DFT results

atomic nitrogen adsorbed as a layer on Al/Ru-terminated RuAl(110), 1.01 nm² surface supercell | RPBE//rev-vdW-DF2 (remark: not checked against measurements; the surface itself rearranges) | mean formation energy per adsorbate (11.8 per nm², against N2(g)) 0.35 eV
OH-terminated amorphous Ta2O5 (4.7 OH/nm²), reaction O-H* + O-Ta(NtBu)(NEt2)2* → (O)2Ta(NtBu)(NEt2)* + HNEt2 (later ligand exchange; following O-H* + Ta(NtBu)(NEt2)3 → O-Ta(NtBu)(NEt2)2* + HNEt2; the grafted Ta is bonded to one O of the surface), surface cell area 1.27 nm² | transition-state theory on HSE06-D3(BJ)//r2SCAN+rVV10 (remark: r2SCAN+rVV10 missed its lab check on barriers; may be largely strain; one patch of a glass that a learned potential made; other bonds change too; the starting surface has a lower form) | log10 of the rate constant of crossing the barrier in s⁻¹ (100 °C) 6.0 | log10 of the rate constant of crossing the barrier in s⁻¹ (200 °C) 7.4 | log10 of the rate constant of crossing the barrier in s⁻¹ (300 °C) 8.3 | log10 of the rate constant of crossing the barrier in s⁻¹ (400 °C) 8.9
elementary step AlH(CH3)2Cl* + * → AlH(CH3)Cl* + CH3* on Al-terminated Ni2Al3(10-11) | rev-vdW-DF2 | Al-C distance in the transition state (breaking bond) 2.56 Å | magnitude of the transition state's imaginary frequency (rigid slab) 84 cm-1 | net Bader charge on the adsorbate in the transition state -1.71 e | zero-point correction to the forward barrier -0.01 eV
amorphous SiO2 surface at a coverage of 4.1 OH per nm², Sn atom (in Cl2Sn; bonded to 2 Cl, and to 2 O of the surface) of the adsorbed product of the step O-H* + O-SnCl3* → (O)2SnCl2* + HCl (earlier: SnCl4 binds at O-H and loses Cl as HCl), θ = 0.69 nm⁻² | r2SCAN ΔSCF on r2SCAN+rVV10 geometries (remark: its lab check passed, but had no case like this; one small patch, and a learned potential made the glass; the surface is metastable, as it has a lower form; its calibration, in a metal, may not carry over; the product may have lower forms) | core-level Sn 3d5/2 binding energy (from the vacuum level of the adsorbate-free surface, calibrated to one measured line) 494.07 eV
HfSiO4 [I41/amd], Mn on Hf's site, charge +2, spin 5/2, about Cs symmetry, nucleus: O with 1 Si at 1.63 Å and 2 Hf at 2.14 to 2.24 Å, 5.12 Å from the atom with the most spin, mean of 2 alike | DD-PBE0 on HSE06 geometries | isotropic ¹⁷O hyperfine coupling a -2.02 MHz | axial ¹⁷O hyperfine coupling b (A∥ = a + 2b) -1.82 MHz | quadrupole coupling eQVzz/h of ¹⁷O -2.50 MHz | net spin on the atom (in its Voronoi cell) 0.048 electrons
the reaction HCOOH* → CHOH* + O* on Ru(0001) precovered with 1.9 (MeCp) per nm², 1.59 nm² cell | r2SCAN+rVV10//rev-vdW-DF2 (remark: the same calculation in rev-vdW-DF2 missed its lab check on clean surfaces' barriers) | activation barrier from the adsorbed reactant 0.71 eV
hafnium zirconate (HfZrO4) [Pc], magnesium-yttrium pair (MgHf–YHf), polar orthorhombic phase, Hf and Zr in alternate (001) planes, charge 0, spin 1/2, about C1 symmetry, nucleus: O with 2 Zr at 2.03 to 2.06 Å and 1 Y at 2.25 Å, 2.66 Å from the atom with the most spin | HSE06 (remark: a lower, rearranged state exists) | principal ¹⁷O hyperfine value (smallest in size) -0.71 MHz | principal ¹⁷O hyperfine value (middle in size) -0.98 MHz | principal ¹⁷O hyperfine value (largest in size) -14.7 MHz | core-polarization part of the isotropic ¹⁷O hyperfine coupling 3.75 MHz
scission of the Si-N bond of Si(OH)3-NHSiH3 (a Si3N4 model cluster) by OH⁻ in aqueous solution, with 2 extra explicit water molecules and 1 M etchant, via an associative route other than the lowest route identified | ωB97M-V/SMD//B3LYP-D4 (remark: this method missed its lab check; ωB97M-V's Si-N barriers are far below those from measured etch rates) | Gibbs energy barrier at 25 °C (largest rise from the reactants or any minimum reached first) 60.2 kJ/mol